Computed values

Formula  Case  Theory  Remark  Energy change on moving the solute from a substitutional site in bulk Al3Sc to the segregation site [eV]
Cu_Al substitutional defect in the Σ11(113)[1-10] STGB of AuCu3-type Al3Sc  Al-site substitution, d = 1.4 Å from the GB plane, GB area per solute 1.11 nm²  DFT (r2SCAN)  not checked against measurements  0.11